DFT results

Crystal  System  Method  Remark  QTAIM charge of the attacked Te center [e]  Atoms-in-molecules (AIM) net charge of the leaving oxygen [e]
amorphous TeO2  reaction Te-O + H2O → Te-OH + H-O of one molecule with one Te-O bond, at one 1.86 Å bond picked as typical, with the attacked Te bonded to 4 O, and the leaving O to 2 Te at an angle of 156° to the bond, before the molecule comes  r2SCAN+rVV10  a learned potential made the glass  2.36  -1.21